Calculated properties

(100)-oriented Al3As3Ga2Sb2 surface in No. 44, film thickness 8.3 Å / DFT (LDA) (remark: doubtful: it includes the strain energy of another functional's geometry) / surface energy: 0.8 J/m²
CdLa3O4 in No. 221, P at the O position (next to 6 La), x_P = 25% / DFT (LDA) / density of states within about 0.4 eV of the Fermi level: 0.352 states/eV per atom
(10-10)-oriented AsBiLa2 surface in No. 166, film thickness 7.7 Å / DFT (r2SCAN) / density of states within about 0.2 eV of the Fermi level: 0.257 states/eV per atom
ruthenium(III) iodide in No. 162, neutral I-on-Ru antisite defect, cell size N_atoms = 24 / rVV10 / density of states within about 0.4 eV of the Fermi level: 0.941 states/eV per atom / spin polarisation near the Fermi level: -21.01 % / net spin moment of the cell: 3.133 μB / largest spin moment on one atom: 0.508 μB